| Formula | Symmetry | System | Functional | Lowest optical phonon at the zone centre (negative if imaginary) [cm⁻¹] |
|---|---|---|---|---|
| γ-molybdenum monocarbide | #187 | +1% uniaxial strain along [0001] | DFT (PBE) | 495.6 |
| ZnHg2S3 | #156 | - | DFT (PBE) | 23.21 |
| sodium metathioborate (NaBS2) | #160 | - | PET-OMAD-S (machine-learned potential) | 74.98 |
| Au5Cu3Sn8 | C2/m | - | MACE-MPA-0 (machine-learned potential) | 26.20 |
| perovskite potassium trifluoronickelate | - | -0.8% biaxial strain in the (001) plane | CHGNet 0.3.0+D3(BJ) (machine-learned potential) | 118.6 |
| 3R-copper indium oxide | - | +0.75% biaxial strain in the (0001) plane | DFT (r2SCAN) | 127.5 |
| C15 Zn2Mg | - | - | PET-OMat-S (machine-learned potential) | 72.94 |
| H2CdO2 | - | sheet, +1% biaxial strain in its plane | PET-OMat-S (machine-learned potential) | 201.8 |
| Pb7Se6Te | C2/m | - | DFT (LDA) | 29.85 |
| Zn2CdMgS4 | #38 | - | SevenNet-l3i5 (machine-learned potential) | 31.73 |
| ZrHf | #187 | +2% biaxial strain in the (0001) plane, other dimensions held | DFT (PBEsol) | 83.66 |
| GeSi3 | #187 | +1.5% biaxial strain in the (11-20) plane, other dimensions held | GFN1-xTB (tight binding) | 62.57 |
| gallium monosulfide (GaS) | #166 | -2.4% biaxial strain in the (0001) plane | r²SCAN+rVV10 | 75.49 |
| NiSi2 | Fm-3m | - | DFT (r2SCAN) | 318.5 |
| Nb2KNaO6 | #146 | - | MACE-MPA-0 (machine-learned potential) | 27.77 |
| NbLuSr2O6 | #123 | - | SevenNet-l3i5 (machine-learned potential) | -250.6 |
| MoW3O12 | #75 | - | PET-OMAD-S (machine-learned potential) | -129.3 |
| NbSiBi | P4/nmm | - | PET-OMat-S (machine-learned potential) | 86.18 |
| AgNaBr2 | #123 | - | PET-MAD-S 1.6 (machine-learned potential) | 44.52 |
| Au3PdSb | P2/m | - | PET-OMat-S (machine-learned potential) | 21.99 |
| Al4SbAs3 | P3m1 | - | DFT (PBEsol) | 44.64 |
| NiFe2Co | #123 | - | MACE-MPA-0 (machine-learned potential) | 137.2 |
| TaTiSi2 | #187 | - | DFT (PBEsol) | 134.8 |
| NbBiSn2O6 | #25 | - | rVV10 | -167.3 |
| NiCo5Fe6 | #47 | - | MEAM (force field) | 98.90 |
| YSc3In3N7 | I4mm | - | PET-OMat-S (machine-learned potential) | 73.34 |
| CSi2N4 | #11 | +2% uniaxial strain along [010] | GFN1-xTB (tight binding) | 153.6 |
| RuNi2Co | #156 | - | MACE-MPA-0 (machine-learned potential) | 105.2 |
| ScAuCa2O4 | #123 | - | MACE-MPA-0 (machine-learned potential) | -155.2 |
| NbYN2S | #187 | - | DFT (PBEsol) | 73.57 |
| antimony(III) iodide (SbI3) | - | sheet, -1.6% biaxial strain in its plane | DFT (r2SCAN) | 31.32 |
| α-tin(II) oxide | #129 | - | DFT (LDA) | 114.3 |